We ran r²SCAN+rVV10 on La2SeS2 (P-3m1) and found that its Pugh's ratio B/G is 2.57, its longitudinal sound velocity vL is 4.33 km/s, its S-wave velocity VS is 2.19 km/s, its mean sound velocity vm is 2.46 km/s, its Debye temperature TD is 241 K and its glass limit of κ_lat is 0.53 W m⁻¹ K⁻¹. When Fe2Pt (Fd-3m) is calculated with r²SCAN + spin-orbit coupling, the Fe orbital moment for magnetization along the a axis is 0.047 μB and the Pt orbital moment for magnetization along the a axis is 0.059 μB. When SnAl2Au4 (R-3m) is calculated with DFT-r2SCAN, the elastic stiffness C11 is 139 GPa, the elastic stiffness C12 is 93.7 GPa, the elastic stiffness C13 is 76.8 GPa, the elastic stiffness C33 is 153 GPa, the elastic stiffness C44 is 15.2 GPa and the elastic stiffness C14 is -3.9 GPa. When AgAsS3 (Pnma) is calculated with r²SCAN+rVV10, the average Bader charge of Ag is 0.43 e, the average Bader charge of As is 0.82 e and the average Bader charge of S is -0.42 e. We ran DFT-HSE06 on AgBaB9O15 (R3c) and found that its calculated band gap Eg is 5.82 eV. We ran DFT-r2SCAN on Cu2ZrSc3 (P4/mmm) and found that its minimum scandium–copper bond distance d_min is 2.80 Å and its Zr–Zr nearest-neighbor distance is 3.23 Å. We ran DFT-r2SCAN on AuCoBa2N (P4/mmm) and found that its G is 29.2 GPa, its Young's modulus is 75.4 GPa, its transverse contraction ratio is 0.29, its mass density is 7.59 g/cm^3, its K is 58.7 GPa and its universal elastic anisotropy index is 1.9. When MgAuAs (P63mc) is calculated with DFT-HSE06, the calculated band gap Eg is 0.00 eV. When AgPd3Ba6 (P2_1/m) is calculated with DFT-r2SCAN, the density of electronic states at εF is 0.65 per eV per atom. We ran r²SCAN shifted to the HSE06 gap on AgS2O6F2 (P2_1/c) and found that its calculated energy difference ΔE (absorption onset minus band gap) is 0.34 eV, its direct-transition absorption onset at α = 10 × 10⁴ cm⁻¹ is 2.49 eV, its optical absorption coefficient for vertical transitions at a wavelength of 589 nm is 0.00 per μm and its photovoltaic efficiency limit of a 0.5 μm film from direct optical transitions is 13.0 %. When Bi4Au3CuBa2 (P-4m2) is calculated with r²SCAN+rVV10, the Bi 6s electron count per atom (filled states) is 1.9, the EF-referenced center of mass of the occupied Bi 6s partial DOS is -11.15 eV, the Bi 6p electron count per atom (filled states) is 3.9 and the EF-referenced center of mass of the occupied Bi 6p partial DOS is -3.03 eV. When AlVTi2 (Cmcm) is calculated with r²SCAN + spin-orbit coupling, the magnetocrystalline anisotropy K is 0.021 MJ/m³, the magnetic anisotropy energy (MAE) is 0.0085 meV per magnetic atom, the μ₀H_a is 0.16 T, the magnetic hardness parameter is 0.48, the upper bound on (BH)_max is 23 kJ/m³ and the magnetization due to electron spin is 0.34 T. When Al2Ni7Sc3 (R-3m) is calculated with DFT-r2SCAN, the density of electronic states at εF is 0.73 per eV per atom. When GaIn2Zn (R3m) is calculated with DFT-r2SCAN, the volume-normalised absorption cross-section of a small spherical particle in water over 400–700 nm is 5.4 μm²/μm³ and the volume-normalised absorption cross-section of a small spherical particle in water over 700–1350 nm is 2.0 μm²/μm³. When IrSnSr2O6 (P2_1/c) is calculated with DFT-r2SCAN, the elastic stiffness C44 is 72.9 GPa, the elastic stiffness C55 is 71.6 GPa, the elastic stiffness C66 is 84.6 GPa, the elastic stiffness C15 is 1.3 GPa, the elastic stiffness C25 is -6.5 GPa and the elastic stiffness C35 is 7.7 GPa. We ran r²SCAN+rVV10 on BiSnSb2 (P4/mmm) and found that its volume-normalised absorption cross-section of a small spherical particle in water over 400–700 nm is 3.9 μm²/μm³ and its volume-normalised absorption cross-section of a small spherical particle in water over 700–1350 nm is 1.2 μm²/μm³. We ran DFT-HSE06 on TmKCl4 (C2/c) (remark: 4f levels left out) and found that its calculated Eg^dir is 6.53 eV. When AlCoNi2 (F-43m) is calculated with DFT-r2SCAN, the reflectivity for light of wavelength 450 nm is 53 %, the reflectivity for light of wavelength 550 nm is 54 %, the reflectivity for light of wavelength 633 nm is 66 % and the reflectivity for light of wavelength 650 nm is 67 %. When Ta4Rh (I4/m) is calculated with DFT-r2SCAN, the DOS(EF) (with SOC) is 0.63 per eV per atom and the cohesive energy with SOC is 7.31 eV per atom. When MgSc6Sb2 (P-62m) is calculated with DFT-r2SCAN, the volume-normalised absorption cross-section of a small spherical particle in water over 400–700 nm is 19 μm²/μm³ and the volume-normalised absorption cross-section of a small spherical particle in water over 700–1350 nm is 6.9 μm²/μm³. We ran r²SCAN+rVV10 on C9H11ClN2O (P-1) and found that its elastic stiffness C24 is -1.9 GPa, its elastic stiffness C25 is -0.3 GPa, its elastic stiffness C26 is 0.0 GPa, its elastic stiffness C34 is 0.9 GPa, its elastic stiffness C35 is 0.8 GPa and its elastic stiffness C36 is 0.2 GPa. We ran DFT-r2SCAN on MnSr2Te2F2 (P-4m2) and found that its m*_DOS (electrons) is 2.5 m0, its effective DOS Nc (T = 300 K) is 1e+20 per cm³, its CB1–CB2 separation within the CBM spin channel is 0.00 eV, its mh* is 0.95 m0, its hole DOS effective mass is 1.9 m0 and its effective density of states in the valence band at 300 K is 6.6e+19 per cm³. We ran DFT-r2SCAN on ZnCo3B2 (C2/m) and found that its calculated band gap Eg is 0.00 eV. We ran r²SCAN+U on LaNiO3 (Imma) and found that its mass density is 7.17 g/cm^3. Experimentally, LaNiO3 (rhombohedral, R-3c) has a density of 7.219 g/cm³.